Formula & System & Method & Remark & Nickel 2p3/2 core-electron binding energy shift (ΔCEBE) from the same level in the substrate [eV] & Initial-state component of the Ni 2p3/2 binding energy shift with respect to the substrate line [eV] & Final-state relaxation term in BE(Ni 2p3/2) − BE(substrate Ni 2p3/2) [eV] \\
\hline
bare NiSi(010), in the setting Pnma, whose b is the shortest axis & surface Ni atom (bonded to 4 Si, and to Sn of the adsorbate; 0.1 Å above the adsorbate-free surface's top heavy atom) beside reacted Sn(NMe2)4 (split into C6H18N3Sn (on Ni and Si) and C2H6N (on Si)), coverage 0.44 per nm² & r2SCAN ΔSCF on r2SCAN+rVV10 geometries & its lab check passed, but had no case like this; the thin slab distorts; the surface is metastable, as it has a lower form; other products may be lower & -0.51 & -0.55 & 0.04 \\